Ti2CS (P63/mmc), +2% biaxial strain in the (0001) plane / PBEsol / resistivity from phonons at 300 K (in the basal plane): 16.21 μΩ cm / resistivity from phonons at 300 K (along c): 21.57 μΩ cm / electron-phonon coupling constant λ: 0.117 / electrons' mean free path at 300 K: 18.33 nm; vs experimental value: unstrained Ti2CS (MAX phase, P63/mmc): resistivity = 52 μΩ cm (300 K, residual resistivity ratio 2.3)
Sr2PdO3 (Immm) / PBEsol / elastic Debye temperature: 430.3 K